Task: estimate the HSE06 result for Ti2BiAs [R-3m] (remark: without LO-TO splitting).
Answer: maximum zone-center phonon frequency (no LO-TO splitting) 299 cm-1

Task: estimate the HISS result for La3MgS [Pmmm, No. 47] (remark: without LO-TO splitting).
Answer: maximum zone-center phonon frequency (no LO-TO splitting) 331 cm-1

Task: estimate the PET-OMat-S (machine-learned potential) result for PbHgZnSe3 [P3m1] (remark: without LO-TO splitting).
Answer: maximum zone-center phonon frequency (no LO-TO splitting) 182 cm-1

Q: What does HSE06 give for RuTa4 [I4/m, No. 87] (remark: without LO-TO splitting)?
A: The maximum zone-center phonon frequency (no LO-TO splitting) is 204 cm-1.

Q: What does PET-OMat-S (machine-learned potential) give for Cu21RhIr2 [P2/m, No. 10] (remark: without LO-TO splitting)?
A: The maximum zone-center phonon frequency (no LO-TO splitting) is 247 cm-1.

Q: What does PBEsol give for NiHf3 [Cmcm, No. 63] (remark: without LO-TO splitting)?
A: The maximum zone-center phonon frequency (no LO-TO splitting) is 202 cm-1.

Task: estimate the PET-OMAD-S+D3(BJ) (machine-learned potential) result for C3Br5AuClN [P2_1/m, No. 11] (remark: without LO-TO splitting).
Answer: maximum zone-center phonon frequency (no LO-TO splitting) 2191 cm-1

Q: What does PBEsol give for ZrBaN2 [R-3m, No. 166] (remark: without LO-TO splitting)?
A: The maximum zone-center phonon frequency (no LO-TO splitting) is 566 cm-1.